First-principles data

We ran a calculation of effective masses (r2SCAN on HSE06's structure, without spin-orbit coupling) on orthorhombic Ti$_{3}$GeO$_{8}$ in C222, No. 21 and found that its abs(E$_{c}$↑ − E$_{c}$↓) is 0.00 eV, its vertical energy gap from the conduction band edge to the next band up is 0.47 eV, its minimum VB1–VB2 splitting over states near the VBM is 0.08 eV, its hole effective mass in the lightest direction is 2.94 m_e, its hole effective mass in the heaviest direction is 3.49 m_e and its magnitude of the exchange splitting of the valence band edge is 0.00 eV.